We ran harmonic transition-state theory on optB88-vdW//rev-vdW-DF2 on the surface reaction Ir(acac)2(ads) + O(ads) → Ir(CH3C(O)CC(CH3)O)(acac)(ads) + OH(ads) on Ir(211) (acac: acetylacetonate) (remark: the same calculation in rev-vdW-DF2 missed its lab check on barriers; the barrier may be too low, as DFT didn't follow the whole path; the barrier may be far too high, as the path may not begin at the reactant's lowest pose) and found that its log10 of the forward rate constant in s⁻¹ at 200 °C, per site at unit coverages is -9.1, its log10 of the forward rate constant in s⁻¹ at 300 °C, per site at unit coverages is -5.3, its log10 of the forward rate constant in s⁻¹ at 400 °C, per site at unit coverages is -2.6 and its common logarithm of the rate constant of the back reaction in s⁻¹ per site, at 300 °C and unit coverages is -9.0.